Calculated properties

| formula | case | theory | remark | segregation energy at the most stable site, relative to a substitutional site in bulk CoAl (negative = favorable segregation) [eV] |
|---|---|---|---|---|
| Al-for-Co substitution at the CSL interface of CoAl(110) and 3C-SiC(111) (Si-terminated) | Γ = 1/0.90 nm⁻² (antisite atoms), 8:11 surface-cell registry, azimuthal rotation 12.4°, SiC strained 3.1% and -3.3% | PBEsol | not checked against measurements; an idealized interface, with no sites tried inside the SiC; the host has moments that may be an artifact; the interface was relaxed in a higher electronic state | -1.16 |